DFT results

transition-state theory with Eckart tunneling on PW6B95-D3(BJ)//ωB97X-D3(BJ) gives the gas-phase oxidative addition Rh(CH2CHCH2)(CO) + H2S → RhH(CH2CHCH2)(SH)(CO) (remark: the same calculation in ωB97M-V missed its lab check on rates; in ωB97M-V at 300 °C it's limited by collisions, so only an upper bound; part of the path wasn't followed, so the barrier may be higher; overstated, as the saddle lies below the reactants; may be far slower at low pressure) a log10 of the rate constant in cm³ molecule⁻¹ s⁻¹ (100 °C, high-pressure limit) of -9.4, a log10 of the rate constant in cm³ molecule⁻¹ s⁻¹ (200 °C, high-pressure limit) of -9.3, a log10 of the rate constant in cm³ molecule⁻¹ s⁻¹ (300 °C, high-pressure limit) of -9.3 and a log10 of the rate constant in cm³ molecule⁻¹ s⁻¹ (400 °C, high-pressure limit) of -9.3.